Q: What does r2SCAN+rVV10 give for tetragonal (P42/nmc) Hf0.5Zr0.5O2 with Sb on 12.5% of the cation sites and compensating vacancies on 3.12% of the O sites (stress-free, one quasi-random Hf14Zr14Sb4O62 cell) (remark: the tetragonal cell is distorted, and is tetragonal only on average)?
A: The average QTAIM atomic charge of Sb is 2.00 e, the average QTAIM atomic charge of Hf is 2.73 e, the average QTAIM atomic charge of Zr is 2.69 e and the average QTAIM atomic charge of O is -1.35 e.